DFT results

r2SCAN predicts that monoclinic CaBiS<sub>2</sub>Cl(100) surface (C2/m, monoclinic) (13.2 Å film) has a specific surface energy of 0.38 J m-2.
r2SCAN predicts that a neutral vacancy on the Pd sublattice (site 3 of 3) in tetragonal Pd<sub>5</sub>Ag<sub>4</sub>Zn (P4/mmm, tetragonal) (40-atom cell) has a density of states within about 0.4 eV of the Fermi energy of 0.398 states/eV per atom.
PBEsol gives the (10-10) surface of Zn3SeTe2 (P63mc) (10.9 Å film) a calculated energy gap of 1.33 eV.
LDA predicts that rhombohedral CdInSbSe (R3m, rhombohedral) (remark: doubtful: it includes the strain energy of another functional's geometry) has a formation enthalpy of -0.27 eV per atom.